Computed values

Ho2Tm2Ir3 in R-3m, (0001) surface by r²SCAN -> vacuum work function 2.54 eV
Hf-Cu-Cd compound HfCu4Cd in F-43m, No. 216, (1 1 0)-oriented surface by r²SCAN -> vacuum work function 4.51 eV
Mo-Cr compound MoCr3 in Cmcm, No. 63, (1 3 1)-oriented surface, spin polarization neglected by LDA -> vacuum work function 4.17 eV
LiPrSb (lithium praseodymium antimonide) in P4/nmm, No. 129, (0 0 1)-oriented surface by r²SCAN -> vacuum work function 2.89 eV